{"formula": "YPt2Sn", "sg": "P63/mmc", "case": "r2SCAN structure", "xc": "r2SCAN + spin-orbit coupling", "ballistic conductance per area (across the (0001) plane) [×10¹⁵ S/m²]": 0.301, "ballistic conductance per area (across the (10-10) plane) [×10¹⁵ S/m²]": 0.539, "ballistic conductance per area (across the (11-20) plane) [×10¹⁵ S/m²]": 0.538, "ballistic conductance per area (across the (10-11) plane) [×10¹⁵ S/m²]": 0.513}
{"formula": "monoclinic HfO2", "case": "substitutional vanadium on the hafnium site, net spin 1 μB at charge 0 and 2 μB at charge -1", "xc": "DD-r2SCAN", "remark": "from an extrapolated curve; such barriers missed their lab check, and real ones can be far lower", "classical capture barrier from the configuration-coordinate curves (electron capture at charge 0) [eV]": 1.47}
{"formula": "F-covered Ge(111) with one adatom bound to each topmost Ge", "case": "etch step (*Ge)3GeF + HF(g) → (*Ge)2GeF2 + *GeH (HF breaking the Ge-Ge back bond), 1.25 nm² cell", "xc": "transition-state theory on r2SCAN+rVV10", "remark": "this method missed its lab check on barriers; a structure isn't fully relaxed", "log10 of the rate of crossing the barrier in s⁻¹ (from the gas at 1 Torr, per free site, 25 °C)": -20.7, "log10 of the rate of crossing the barrier in s⁻¹ (from the gas at 1 Torr, per free site, 250 °C)": -10.7, "log10 of the rate of crossing the barrier in s⁻¹ (from the gas at 1 Torr, per free site, 600 °C)": -5.3}
{"formula": "vitreous Y2Si2O7", "case": "reaction Y-O + H2O → Y-OH + H-O of one molecule with one Y-O bond, at one 2.19 Å bond picked as typical, with the attacked Y bonded to 7 O, and the leaving O to 1 Si and 2 Y at angles of 108° and 141° to the bond", "xc": "r2SCAN+rVV10", "remark": "not checked against measurements; a learned potential made the glass; other bonds change too; the search is unsure in glasses with a metal", "energy of the molecule beside the bond before it reacts (relative to the free gas and the empty glass) [eV]": 0.29}
{"formula": "gas-phase reaction [CdF2]2 → 2 CdF2", "xc": "a collision-limit estimate on CCSD(T)//PBE0-D3(BJ)", "remark": "not checked against measurements", "log10 of an upper bound on the high-pressure rate constant in s⁻¹ (200 °C)": 1.1, "log10 of an upper bound on the high-pressure rate constant in s⁻¹ (300 °C)": 3.8, "log10 of an upper bound on the high-pressure rate constant in s⁻¹ (400 °C)": 5.7}
{"formula": "reaction Ru(C2H5)Cp(CO)2* → Ru(C2H4)Cp(CO)2* + H* on Ru(0001) precovered with 3.1 C2H5 per nm²", "case": "1.59 nm² cell", "xc": "RPBE//rev-vdW-DF2", "remark": "the barrier may be too high, as the path starts above the reactants' lowest state", "energy of the transition state relative to the gas-phase reactant [eV]": 1.58, "energy of the transition state less that on the clean surface, both relative to the gas [eV]": 0.94}
{"formula": "gaseous MnS⁺", "case": "cation of: manganese monosulfide", "xc": "ωB97M-V//ωB97X-D3(BJ)", "remark": "spin-contaminated", "ground-state spin multiplicity": 5}
{"formula": "amorphous Al2O3 with 7.2 OH per nm²", "case": "HfCl4 adsorbed on a full inhibitor layer of (dimethylamino)trimethylsilane (bound by SiMe3(NMe2) + H* → SiC3H9* + C2H7N; 2.7 per nm²), less one molecule per cell,, 1.11 nm² cell, gas at 10 Pa", "xc": "transition-state theory on r2SCAN+rVV10", "remark": "not checked against measurements; one patch of a glass that a learned potential made; the slab has a lower form; with estimated vibrations", "log10 of the equilibrium fractional coverage by the intact molecule, ignoring reactions (250 °C)": 0.0}